Formula	Space group	Case	Method	Remark	Result
Ga2AlAsTe3	Cm, no. 8	-	r²SCAN	-	mean atomic volume 28.9 Å^3/atom
Fe12Co3Ni intermetallic	Pm-3m, no. 221	-	r²SCAN	-	mixing energy relative to Fe3Co and Fe3Ni in the Fm-3m structure -6.758 meV/atom; Poisson's ratio (Voigt–Reuss–Hill average) 0.278; vL (polycrystal) 6.231 km/s; polycrystalline transverse sound velocity 3.453 km/s; Debye temperature from elastic constants 507.8 K
Ag2Te2Se	P-1, no. 2	Te-site P, 1 out of 14	r²SCAN	-	electronic density of states near the Fermi level (within about 0.4 eV) 0.481 states/eV per atom
Ca2AlGaAs2O2	Cm	-	r2SCAN+D3(BJ)	-	electron band mass 0.30 m_0
cadmium tin oxide CdSn7O8	Pmm2, no. 25	-	r2SCAN+rVV10	-	mean atomic volume 16.8 Å^3/atom
TiPt2S5Se	P3m1	I substituting for Se, 1 in 4	r2SCAN+D3(BJ)	-	substitution energy E_sub 0.19 eV
3R-ScAgO2(11-20) surface	-	thickness t = 9.6 Å	MACE-MPA-0 (machine-learned potential)	-	surface energy σ 0.93 J m-2
Mo3Al8 intermetallic	C2/m, no. 12	-	r²SCAN	-	electronic density of states near the Fermi level (within about 0.4 eV) 0.168 states/eV per atom
sodium copper manganese selenide NaCuMnSe2	Cm, no. 8	Se-site As (next to 1 Cu and 3 Mn), 1 out of 12	GGA-PBEsol	doubtful: it relaxed to a cell whose proportions differ from the given one's by over 8%	M_tot per cell 0.607 μB; largest on-site spin moment 3.876 μB
TiNbMnRu intermetallic	P4mm, no. 99	-	PET-OMat-S (machine-learned potential)	without LO-TO splitting	top zone-centre optical mode 330 cm^-1
rock-salt InN	Fm-3m	Pd substituting for In, 25% Pd	PBEsol+SOC	doubtful: a missing or small moment may come from starting with too little spin, or none	calculated E_LUMO − E_HOMO 0.000 eV
lanthanum copper tin antimonide LaCu2SnSb	P4/nmm, no. 129	(110) face, thickness t = 6.6 Å	HSE	-	electronic density of states near the Fermi level (within about 0.2 eV) 0.272 states/eV per atom